Sm2Mn12P7 in P-6 by DFT (r2SCAN) => elastic constant (C11) 189 GPa, elastic constant (C12) 35.8 GPa, elastic constant (C13) 45.9 GPa, elastic constant (C33) 166 GPa, elastic constant (C44) 80.8 GPa
hexagonal CaRh6SiAs3 in P-6m2 by DFT (r2SCAN) => elastic constant (C11) 311 GPa, elastic constant (C12) 125 GPa, elastic constant (C13) 149 GPa, elastic constant (C33) 267 GPa, elastic constant (C44) 73.2 GPa